Computed values

| crystal | space group | method | remark | mean electron effective mass [electron masses] |
|---|---|---|---|---|
| LiIn3P2Se2 | P-4m2 | OFR2 | - | 0.11 |
| titanium tin carbide TiSn₃C₄ | R3m | DFT (r2SCAN) | - | 0.76 |
| ZrHf₄S₆Se₄ | P3m1 | BEEF-vdW | - | 0.65 |
| ZnBe₃S₃Te | R3m | HISS | - | 0.34 |
| AlBa₂SbO₆ | Fm-3m | DFT (r2SCAN) | - | 0.28 |
| GaCsAsH | P3m1 | DFT (LDA) | - | 0.08 |
| AlYCO | R-3m | DFT (LDA) | - | 0.36 |
| MoAl₂Sr₂BaO₉ | P-3m1 | DFT (r2SCAN) | - | 1.13 |
| Mg-Zr-Ir-Tl compound MgZrIrTl | F-43m | DFT (LDA) | - | 1.07 |
| NbIrPb | F-43m | AK13 | - | 0.25 |
| HfSi₂GeO₈ | Cmm2 | optPBE-vdW | - | 0.41 |
| Ge₂O₃ | P2₁/c | DFT (r2SCAN) | - | 0.89 |
| SrBaPBr | R3m | DFT-PBEsol | - | 0.59 |
| Mg₃PbSeTe₃ | P3m1 | GLLB-SC | - | 0.81 |
| Pb₃Zn₂S₃Se₂ | R-3m | HISS | - | 0.22 |
| CdBeSi₂As₄ | I-4 | TASK | doubtful | 0.34 |
| YGaO2S | P4mm | LMBJ | - | 0.36 |
| barium strontium magnesium arsenide BaSrMgAs₂ | Cmc2₁ | DFT-PBEsol | - | 0.32 |
| cesium rubidium lithium iodide CsRbLi₄I₆ | C2/m | hybrid DFT (HSE06) | - | 0.32 |
| scandium indium gallium nitride ScIn₃GaN₅ | R3m | MS2 | - | 0.09 |
| barium strontium germanide BaSrGe | F-43m | hybrid DFT (HSE06) | - | 0.96 |
| francium cesium platinum hydride FrCsPtH₂ | Cmcm | HLE17 | - | 0.43 |
| Cd2Hg2SeS3 | C2 | hybrid DFT (HSE06) | - | 0.10 |
| BeCN₂ | I-4m2 | DFT-PBEsol | - | 0.75 |